First-principles data

Y7Sc7TeSe13 in R3
functional: r²SCAN
unit cell dimension a: 10.56 Å
c: 19.55 Å